Computed values

[rev-vdW-DF2] monoclinic InBN₂ (space group C2/m, monoclinic): mass density = 5.704 g/cm3, average nearest-neighbor distance ⟨dNN⟩ = 1.626 angstrom, lattice constant a = 12.36 angstrom, unit-cell parameter b = 2.795 angstrom, cell length c = 5.615 angstrom, β (conventional cell) = 112.7 °